DFT results

GeB$_{4}$O$_{7}$ in Pmn2$_{1}$ / r2SCAN / centre of the most intense infrared absorption band: 744 cm⁻¹ / intensity of the strongest IR band: 1336 km/mol / total infrared intensity: 13219 km/mol / highest polar LO phonon frequency: 1361 cm⁻¹
Cs$_{2}$PuO$_{2}$Cl$_{4}$ in C2/m / r2SCAN+rVV10 and HSE06 / centre of the most intense infrared absorption band: 941 cm⁻¹ / intensity of the strongest IR band: 571 km/mol / total infrared intensity: 1301 km/mol / highest polar LO phonon frequency: 964 cm⁻¹
double perovskite NaLa$_{2}$TaO$_{6}$ / r2SCAN / centre of the most intense infrared absorption band: 321 cm⁻¹ / intensity of the strongest IR band: 1159 km/mol / total infrared intensity: 9554 km/mol / highest polar LO phonon frequency: 656 cm⁻¹
CaRuO$_{4}$ in I4$_{1}$/amd / r2SCAN and HSE06 / centre of the most intense infrared absorption band: 775 cm⁻¹ / intensity of the strongest IR band: 1560 km/mol / total infrared intensity: 3656 km/mol / highest polar LO phonon frequency: 884 cm⁻¹
GaCrWO6 in P42nm / r2SCAN+U and HSE06 / centre of the most intense infrared absorption band: 571 cm⁻¹ / intensity of the strongest IR band: 3060 km/mol / total infrared intensity: 11842 km/mol / highest polar LO phonon frequency: 853 cm⁻¹
Sc$_{2}$Te$_{3}$ in P$\bar{3}$1c / r2SCAN+rVV10 and r2SCAN / centre of the most intense infrared absorption band: 187 cm⁻¹ / intensity of the strongest IR band: 1058 km/mol / total infrared intensity: 2993 km/mol / highest polar LO phonon frequency: 281 cm⁻¹
SrZrO$_{3}$ in P4mm / r2SCAN / centre of the most intense infrared absorption band: 561 cm⁻¹ / intensity of the strongest IR band: 1933 km/mol / total infrared intensity: 6473 km/mol / highest polar LO phonon frequency: 759 cm⁻¹
Ag$_{2}$MgSiS$_{4}$ in I$\bar{4}$2m / r2SCAN / centre of the most intense infrared absorption band: 481 cm⁻¹ / intensity of the strongest IR band: 1042 km/mol / total infrared intensity: 2832 km/mol / highest polar LO phonon frequency: 543 cm⁻¹
Ag$_{2}$PdSnF$_{8}$ in P$\bar{1}$ / r2SCAN / centre of the most intense infrared absorption band: 506 cm⁻¹ / intensity of the strongest IR band: 444 km/mol / total infrared intensity: 2303 km/mol / highest polar LO phonon frequency: 607 cm⁻¹
Li2(OH)I in Pnma / r2SCAN / centre of the most intense infrared absorption band: 3690 cm⁻¹ / intensity of the strongest IR band: 388 km/mol / total infrared intensity: 1880 km/mol / highest polar LO phonon frequency: 3700 cm⁻¹
double perovskite Ba2MnWO6 in Fm-3m / PBEsol+U / centre of the most intense infrared absorption band: 579 cm⁻¹ / intensity of the strongest IR band: 4075 km/mol / total infrared intensity: 10689 km/mol / highest polar LO phonon frequency: 706 cm⁻¹
Bi$_{3}$SbTe$_{6}$ in P2$_{1}$/m / r2SCAN+rVV10 and r2SCAN / centre of the most intense infrared absorption band: 70 cm⁻¹ / intensity of the strongest IR band: 1547 km/mol / total infrared intensity: 3819 km/mol / highest polar LO phonon frequency: 166 cm⁻¹